Computed values

PET-OMat-S (machine-learned potential) gives Ga4P3Bi in I-42m a volume of 24 Å³ per atom.
PBEsol predicts that SnHfO$_{4}$ in C2/m has a volume of 14 Å³ per atom.
TPSS predicts that Pt$_{2}$NbMg in P4/mmm has a volume of 16 Å³ per atom.
r2SCAN gives K4Na2SbBi in P-6m2 (-1.2% uniaxial strain along [1-100]) a volume of 38 Å³ per atom.